Calculated properties

BiSbSeTe2, neutral Te vacancy (site 4 of 4) in a sheet, 20-atom cell, from the pure elements / r²SCAN / formation energy: 1.31 eV
Na3As-type Na3P / HSE06@PBE / computed widest gap near the Fermi level: 1.080 eV / computed gap between filled and empty levels: 1.080 eV
NbWS2Se2 (Pmm2, no. 25) / PBE+rVV10L (remark: doubtful) / density of states within about 0.4 eV of the Fermi level: 0.447 states/eV per atom
2H delafossite CuGaO2, (11-20)-oriented surface, film thickness 7.6 Å / GGA-PBE / electron affinity: 4.18 eV